Simulation summary

DFT-r2SCAN gives an O atom (bonded to 1 Ga and 3 Zn; 3.69 Å from the defect) at interstitial H (charge -1; as a hydroxyl; nearest metals Zn at 2.4 Å, Zn at 2.4 Å, Zn at 2.5 Å, Zn at 2.5 Å and Ga at 2.6 Å) in amorphous InGaZnO4 of low density (4.75 g/cm³) (remark: such values missed their lab check; a learned potential made the glass; it may ionize in a larger cell; metals trap two of the electrons, and in HSE06 such forms are almost never as stable as charge +1) a ¹⁷O quadrupole coupling constant (C_Q) of 1.94 MHz and a quadrupolar asymmetry of 0.38.